CoV2S2Se2 in Cm; PET-OMat-S (machine-learned potential); atomic volume: 16 Å³ per atom